Computed values

Task: estimate the HSE06 (partly with r2SCAN force constants) + T-matrix and Boltzmann transport result for bismuth incorporated on the silicon sublattice in beta-Si3N4 (charge state -1, off-site Bi (interstitial–vacancy-like), free-carrier scattering neglected, defect concentration 1×10²⁰ cm⁻³, directionally averaged) (remark: the same calculation in r2SCAN missed its lab check on dopants that give free carriers; the defect's scattering is probably a little low; this method makes the pure crystal's conductivity far too high).
Answer: additional thermal resistivity at room temperature 15 m K/kW

Q: What does HSE06 give for antimony incorporated on the gallium sublattice in GaP (charge -1, spin 1/2, about C3v symmetry, nucleus: Ga with 4 P at 2.36 Å, 8.34 Å from the atom with the most spin, mean of 3 alike) (remark: the isotropic part lacks core polarization)?
A: The A_iso(⁶⁹Ga) is 34.3 MHz and the dipolar hyperfine coupling T(⁶⁹Ga) (A∥ = A_iso + 2T) is 1.28 MHz.